Computed values

| Compound | System | Theory | Remark | Net spin on the atom (in its Voronoi cell) [electrons] |
|---|---|---|---|---|
| ferroelectric orthorhombic HfO2 | Zr_Hf-La_Hf associate, charge 0, spin 1/2, about C1 symmetry, nucleus: La with 8 O at 2.29 to 2.97 Å, part of the defect, 2.32 Å from the atom with the most spin | PBEsol on HSE06 geometries | a lower, rearranged state exists; the electron may be partly the host's own | 0.035 |